DFT results

At the WC level, Pt4GeSi3 (Pm) shows an electronic DOS in a window of about ±0.4 eV centered on the Fermi energy of 0.264 states/eV per atom.

According to PBE, the point defect V_N^{0} (next to 4 Nb and 2 Ti) in Ti3NbN4 (P4/mmm) (32-atom supercell) has an electronic DOS in a window of about ±0.4 eV centered on the Fermi energy of 0.444 states/eV per atom.

At the PBEsol level, a neutral O interstitial in LiTi2O4 (I41/amd) (28-atom cell) shows an electronic DOS in a window of about ±0.4 eV centered on the Fermi energy of 0.227 states/eV per atom.

At the optB88-vdW level, the point defect Ta_Nb in D0a NbNi3 (substituted fraction x = 1/8) shows an electronic DOS in a window of about ±0.4 eV centered on the Fermi energy of 0.651 states/eV per atom.

At the LDA level, the point defect Ti_i^{0} in HfNbTi2O8 (P1) (36-atom supercell) shows an electronic DOS in a window of about ±0.4 eV centered on the Fermi energy of 0.370 states/eV per atom.

According to GFN1-xTB (tight binding), the point defect N_C (site 3 of 3) in NbSi5C3Ge3 (P3m1) (doped with 8.33% nitrogen) has an electronic DOS in a window of about ±0.4 eV centered on the Fermi energy of 0.556 states/eV per atom.

At the PBEsol level, the point defect Au_Ru in RuCoNi (P3m1) (doped with 11.1% gold) shows an electronic DOS in a window of about ±0.4 eV centered on the Fermi energy of 1.442 states/eV per atom, a degree of spin polarisation around E_F of -24.65 %, a net spin magnetic moment per cell of 20.05 Bohr magnetons and a maximum spin magnetic moment on a single atom of 1.649 Bohr magnetons.

At the vdW-DF-cx level, the point defect V_W^{0} in TaWS4 (P-3m1) (36-atom supercell) shows an electronic DOS in a window of about ±0.4 eV centered on the Fermi energy of 0.374 states/eV per atom.

At the PBE level, Cd3Se2Te (P-3m1) shows an electronic DOS in a window of about ±0.4 eV centered on the Fermi energy of 0.237 states/eV per atom.

According to LDA, rock-salt titanium nitride has an electronic DOS in a window of about ±0.4 eV centered on the Fermi energy of 0.396 states/eV per atom.

At the LDA level, MgCuSn (F-43m) shows an electronic DOS in a window of about ±0.4 eV centered on the Fermi energy of 0.317 states/eV per atom.

According to LDA, the point defect Se_As^{0} (4-fold site) in Sc2ZrAs2Se2 (Pmmm) (28-atom supercell) has an electronic DOS in a window of about ±0.4 eV centered on the Fermi energy of 0.327 states/eV per atom.

According to LDA, epsilon-dititanium nitride (P42/mnm) has an electronic DOS in a window of about ±0.4 eV centered on the Fermi energy of 0.535 states/eV per atom.

According to LDA, Pt3S2Se4 (P-3m1) has an electronic DOS in a window of about ±0.4 eV centered on the Fermi energy of 0.238 states/eV per atom.

At the PBEsol level, a neutral H interstitial in β-tin Si (I41/amd) (32-atom cell) shows an electronic DOS in a window of about ±0.4 eV centered on the Fermi energy of 0.374 states/eV per atom.

At the PBEsol level, the point defect Rh_Pt^{0} in RhPtO4 (Cmmm) (24-atom supercell) shows an electronic DOS in a window of about ±0.4 eV centered on the Fermi energy of 0.567 states/eV per atom.

At the PBE level, the point defect Fe_Al (next to 9 Al and 4 Rh) in RhCuAl6 (P4/mmm) (substituted fraction x = 1/24) (remark: doubtful) shows an electronic DOS in a window of about ±0.4 eV centered on the Fermi energy of 0.445 states/eV per atom.

At the LDA level, Ta3CN2 (Cm) shows an electronic DOS in a window of about ±0.4 eV centered on the Fermi energy of 0.224 states/eV per atom.

According to r2SCAN, Ti2NbVSi8 (Pmm2) has an electronic DOS in a window of about ±0.4 eV centered on the Fermi energy of 0.386 states/eV per atom.

At the PBEsol level, MnCo3O4 (C2/m) shows an electronic DOS in a window of about ±0.4 eV centered on the Fermi energy of 0.741 states/eV per atom, a degree of spin polarisation around E_F of -47.55 % and a maximum spin magnetic moment on a single atom of 3.009 Bohr magnetons.

At the r2SCAN level, the point defect Ga_i^{0} in YGa2 (P6/mmm) (24-atom supercell) shows an electronic DOS in a window of about ±0.4 eV centered on the Fermi energy of 0.304 states/eV per atom.

At the r²SCAN+rVV10 level, Pt2SSe3 (P2/m) shows an electronic DOS in a window of about ±0.4 eV centered on the Fermi energy of 0.183 states/eV per atom.

At the PW91 level, Ru substituting for Cu in Cu (Fm-3m) (1 in 27) shows an electronic DOS in a window of about ±0.4 eV centered on the Fermi energy of 0.374 states/eV per atom.

At the r2SCAN level, the point defect C_N (next to 1 Hf, 2 Ti and 3 Zr) in HfZr4Ti2N7 (Cm) (doped with 7.14% carbon) shows an electronic DOS in a window of about ±0.4 eV centered on the Fermi energy of 0.343 states/eV per atom.